Simulation summary

decomposition of adsorbed MoF6 to adsorbed MoF5 and adsorbed F on silicon-terminated tetragonal MoSi2(112) with 14.5 preadsorbed fluorine atoms per square nanometer, simulation cell of 1.24 nm² in the surface plane by harmonic transition-state theory on r²SCAN+rVV10//rev-vdW-DF2 (remark: the same calculation in rev-vdW-DF2 missed its lab check on clean surfaces' barriers; the surface itself rearranges; the layer rearranges into a lower form than its reference; it may split as it lands; the layer has a lower arrangement that the search missed; counts from the reactant's rearranged layer; the top may be too high, as its layer is in a higher form than the reactant's; may include a further rebuilding of the surface; no saddle was found on the path) → log10(kf/s⁻¹) at 200 °C 13.0, log10(kf/s⁻¹) at 300 °C 13.1, log10(kf/s⁻¹) at 400 °C 13.1
H/Si(110) at a coverage of one H on each first-layer Si, reaction Si-H* + InMe3 → Si-InMe2* + CH4 (ligand exchange on a hydrogen-ended surface), periodic cell with a 1.25 nm² cross section by r²SCAN+rVV10 (remark: not checked against measurements) → energy barrier relative to the adsorbed reactants 1.21 eV, TS energy relative to isolated reactants 0.76 eV, backward activation energy from the adsorbed product complex 2.09 eV, overall ΔE‡ including the desorption step (greatest rise from any state to any that follows it) 1.21 eV
4H-carborundum, titanium–sulfur complex (Ti_Si–S_C), 4H polytype, charge 0, spin 1, on the quasi-cubic site of C and the quasi-cubic site of Si, about C3v symmetry, nucleus: C with 4 Si at 1.87 to 1.89 Å, 4.06 Å from the atom with the most spin, mean of 6 alike by HSE06 → ¹³C hyperfine A-tensor eigenvalue closest to zero 5.50 MHz, ¹³C hyperfine tensor eigenvalue with the second-largest absolute value 5.72 MHz, ¹³C hyperfine principal value Azz (largest in magnitude) 6.97 MHz, core polarisation term of the ¹³C isotropic HFCC -0.21 MHz
gaseous B(NMe3), name: (trimethylamine)boron by G0W0@ωB97X-D3(BJ)//ωB97X-D3(BJ) (remark: not checked against measurements) → BE of occupied level 7 (levels counted from the highest, degeneracies grouped) 14.4 eV, BE of occupied level 8 (levels counted from the highest, degeneracies grouped) 15.3 eV, BE of occupied level 9 (levels counted from the highest, degeneracies grouped) 17.2 eV, BE of occupied level 10 (levels counted from the highest, degeneracies grouped) 18.2 eV, BE of occupied level 11 (levels counted from the highest, degeneracies grouped) 21.3 eV, BE of occupied level 12 (levels counted from the highest, degeneracies grouped) 24.1 eV
the aqueous cleavage of the Zr-O bond of Zr(OH)2F-OZr(OH)3 (a cluster model of ZrO2) by H3PO4, 3 further explicit waters, etchant at 1 mol/L, a path on which the metal first binds the new group by B3LYP-D4/C-PCM (remark: this method missed its lab check; the metal has fewer neighbors than in many solids, so may react far more easily than its film; the metal may hold too few waters; ωB97M-V's barriers on metals are below measured ones; forms with a further bridge, which can be much lower, were left out) → free energy rise between the two structures that determine the ωB97M-V barrier (25 °C) 28.8 kJ/mol
Co adsorbed on free-standing monolayer 1T-SnS2 by dielectric-dependent range-separated hybrid r²SCAN (remark: the adatom has sunk in, nearly as a split interstitial; such values missed their lab check) → (1+/0) defect level above the top of the valence band 2.27 eV, donor ionization energy (1+/0) 1.31 eV, position of the +1/0 defect transition level relative to E_vac -5.75 eV
hydroxylated (-111) face of monoclinic-phase ZrO2 bearing 4.5 bridging OH groups per square nanometer, Cl atom (bonded to Mo, and to Zr of the surface; one of 2 alike) of intact adsorbed MoOCl4, coverage = 0.75/nm2 by PBEsol ΔSCF on r²SCAN+rVV10 geometries (remark: its lab check passed, but had no case like this; a bond of the surface opens) → binding energy Eb of the chlorine 2p3/2 level with respect to the vacuum level of the surface without adsorbates (calibrated to one measured line) 203.13 eV
gaseous SiCpH3, name: (cyclopentadienyl)silane by G0W0@ωB97X-D3(BJ)//ωB97X-D3(BJ) → BE of occupied level 7 (levels counted from the highest, degeneracies grouped) 13.2 eV, BE of occupied level 8 (levels counted from the highest, degeneracies grouped) 14.0 eV, BE of occupied level 9 (levels counted from the highest, degeneracies grouped) 14.2 eV, BE of occupied level 10 (levels counted from the highest, degeneracies grouped) 17.2 eV, BE of occupied level 11 (levels counted from the highest, degeneracies grouped) 17.6 eV, BE of occupied level 12 (levels counted from the highest, degeneracies grouped) 17.9 eV
single interstitial Mn atom in a-HfSiO4, charge +3, Fermi level at the gap centre, ⟨lowest-energy site⟩ averaged over the simulation cells by r2SCAN (remark: not checked against measurements; a learned potential made the glass) → E_sol vs. bulk Mn 0.73 eV, E_sol (ref. free Mn atom) -2.49 eV
the gas-phase dissociative ionization e⁻ + Pd(OH)(Me-amd) → Pd(Me-amd) + OH⁺ + 2 e⁻, Me-amd: N,N'-dimethylacetamidinato by r²SCAN-D4//ωB97X-D3(BJ) (remark: not checked against measurements) → reaction threshold energy from thermochemistry at 0 K 16.18 eV
alpha-quartz silicon(IV) oxide, lithium–carbon complex (Li_i–C_O), most stable configuration of each charge state by HSE06 (remark: not checked against measurements) → charge-state -1 relaxation volume, Fermi level pinned to the valence band edge 11.5 Å3, relaxation volume (charge state -1, electron reservoir at the CBM) -5.3 Å3, rate of change of the formation energy with equibiaxial tensile strain in (001), charge -1, Fermi level at the top of the valence band -44 meV/%, strain derivative of the defect formation energy for uniaxial stress along [100] (tensile strain positive), charge state -1, EF at the VBM, minimum over defect orientations -45 meV/%, strain coefficient of the formation energy (tension positive) for uniaxial loading along [100] with free lateral relaxation, most positive over orientations, charge -1, Fermi level at EV 2 meV/%
Al(C2H5)3* → Al(C2H5)2* + C2H5* on Ta-precovered, Al-terminated Al3Ta(110) (17.9 Ta/nm²), simulation cell of 1.4 nm² in the surface plane by optB88-vdW//rev-vdW-DF2 (remark: the same calculation in rev-vdW-DF2 missed its lab check on clean surfaces' barriers; no saddle, as the path falls straight to the products; the top lies below the separated reactants or products) → apparent activation energy along the proposed path, relative to the reactant in the gas phase -3.31 eV
aluminium nitride, magnesium–boron complex (Mg_Al–B_Al), charge -1, C1 symmetry, atom: the defect's B, with 4 N as neighbours by r2SCAN → largest wavenumber from the one-atom partial Hessian (rest of the lattice frozen) 694 cm^-1, Einstein wavenumber along the intermediate principal axis (all other atoms fixed) 593 cm^-1, Einstein wavenumber along the softest principal axis (all other atoms fixed) 562 cm^-1
ordered Ga0.5Al0.5Sb [P-4m2], silicon dopant on an aluminum site, ordered alloy by DD-RSH-CAM (remark: this method missed its lab check) → most positive stable charge state 1 e, lowest thermodynamically stable charge state 0.00 e
β-Si3N4(0001) with 6.0 NH2/nm² and 6.0 NH/nm², band of the Si-N stretch of NH2 bonded to Hf and Si (one mode per cell) at the reacting site before the step N-Hf(NH2)(NEtMe)2* + NH3 → N-Hf(NH2)2(NEtMe)* + HNEtMe (earlier: Hf(NEtMe)4 binds at N-H and loses NEtMe as HNEtMe, then NH3 replaces the grafted group's NEtMe with NH2, releasing HNEtMe), lateral cell size 1.5 nm² by PBEsol (remark: such values missed their lab check in r2SCAN+rVV10) → ω_harm 782 cm^-1
hafnium diboride [P6/mmm], yttrium diffusion by exchange with a vacancy, substitutional on the Hf site, paired with a Hf vacancy, chemical potentials limited by the elemental phases or spontaneous vacancy formation, competing compounds neglected by r2SCAN (remark: this method missed its lab check; may not be converged with the cell's size; diffusion in real samples may be far faster) → diffusion activation energy at the equilibrium vacancy concentration under Hf-rich conditions 11.33 eV, diffusion activation energy at the equilibrium vacancy concentration under B-rich conditions 8.12 eV
the reaction SiH2I2* → SiHI2* + H* on Si/Ti-terminated C54-TiSi2(131) (axes a < b < c) by harmonic transition-state theory on r²SCAN+rVV10//rev-vdW-DF2 (remark: the same calculation in rev-vdW-DF2 missed its lab check on barriers; an adsorbate has partly split; it probably has a faster way to split) → log10(kf/s⁻¹) at 200 °C 10.1, log10(kf/s⁻¹) at 300 °C 10.6, log10(kf/s⁻¹) at 400 °C 11.1
amorphous Ga-Zn mixed oxide with a molar Ga-to-Zn ratio of 2:1, O atom (bonded to 3 Ga; 2.57 Å from the defect) at interstitial H (charge -1; as H on metal; nearest metals Ga at 1.5 Å, Ga at 2.5 Å, Ga at 2.8 Å, Ga at 3.0 Å and Ga at 3.1 Å) by LAK on r²SCAN geometries (remark: such values missed their lab check; a learned potential made the glass; usually not the lowest form at this charge) → ¹⁷O quadrupole coupling constant (C_Q) 5.30 MHz
molybdenum [Im-3m], interstitial nitrogen atom paired with a substitutional phosphorus atom on the molybdenum site, 108-site supercell, pair separation 3.52 Å, 2 common host neighbors, N coordinated by 6 Mo by r2SCAN → P off-site displacement 0.10 angstrom
N on Si's site near the interface of nitrided SiO2 on Si(001), 4.2 Å from interface 1 on the Si side by r2SCAN (remark: one site in one model; one charge is only metastable; the same calculation in HSE06 missed its lab check) → ε(+1/0) − E_VBM, Si -0.18 eV
subsurface interstitial N under the Co/Si-terminated CoSi(100) surface, 1.3 N atoms/nm², most stable site 2.15 to 4.3 Å deep by RPBE on rescaled rev-vdW-DF2 geometries (remark: the same calculation in rev-vdW-DF2 missed its lab check on pure metals; the clean slab may be magnetic) → nitrogen absorption energy (gas reference: NH3 minus 3/2 H2, negative for exothermic uptake) 3.54 eV
diffusion of the interstitial H in bulk RuAl by r2SCAN (remark: this method missed its lab check) → migration energy 0.20 eV
amorphous HfO2 on amorphous InGa3Zn2O8, O atom (bonded to 3 Hf at 2.01 to 2.16 Å; 5.9 Å into the amorphous HfO2 from the interface) in a stack by HSE06 ΔSCF (remark: atoms' shifts narrowly missed their lab check; one small model of the interface) → O 1s binding energy shift relative to the average inside the amorphous HfO2 0.37 eV
O vacancy near the interface of an amorphous SiO2 layer on a MoS2 monolayer, 8.0 Å into the amorphous SiO2 from interface 1, total charge 0, reaction: Si-Si + a free H atom → Si• + H-Si, or a bridge of H by RPBE (remark: one path at one site in one model; may include a change elsewhere in the stack; not checked against measurements) → barrier height for the reverse reaction 2.03 eV